First-principles data

LDA predicts that wurtzite Al₀.₇₅Sc₀.₂₅N with 12.5% Be on the cation sublattice compensated by V_N on 4.17% of N sites (stress-free, one quasi-random Al30Sc12Be6N46 cell) has a static permittivity perpendicular to c (at fixed strain) of 9.96 and a static permittivity along c (at fixed strain) of 14.38.
PBEsol + Landauer transport predicts that the Lu-rich antiphase boundary on (1 0 1) with displacement vector 1/2[1 -1 0] in L12 Al3Lu (remark: the same calculation in r2SCAN missed its lab check on pure metals' clean boundaries) has a specific resistance of 1.44 fΩ m², a mean electron reflection probability of 46.4 % and a Landauer conductance per area of 0.3220 ×10¹⁵ S/m².
HSE06 on r2SCAN geometries gives a Zn atom (neighbours O at 1.85, 1.86 and 2.04 Å; nearest metal Ga at 2.94 Å; 2.52 Å from the defect) at an O vacancy (charge +2; the missing O was bonded to 2 In, 1 Ga and 1 Zn; nearest metals Zn at 2.5 Å, In at 2.5 Å, Ga at 2.7 Å, In at 2.8 Å and Zn at 3.1 Å) in amorphous InGaZnO4 (remark: such values missed their lab check; a learned potential made the glass) a quadrupole coupling C_Q of ⁶⁷Zn of 49.6 MHz and a field-gradient asymmetry η of 0.88.
r2SCAN on r2SCAN+rVV10 geometries predicts that a surface Ir atom (bonded to H and 9 Ir, and to Si of the adsorbate; 0.1 Å above the adsorbate-free surface's top heavy atom; one of 3 alike) beside reacted SiH3(NiPr2) (split into C6H14NSi (on Ir) and 3 × H (on Ir)) on bare Ir(111) surface (coverage 0.98 per nm²) (remark: other products may be lower) has a Bader charge of Ir (ground state) of -0.47 e, a Bader charge of Ir (with the core hole, counting its charge) of -0.56 e and a range of the initial-state Ir 4f7/2 shifts over the like atoms (highest less lowest) of 0.20 eV.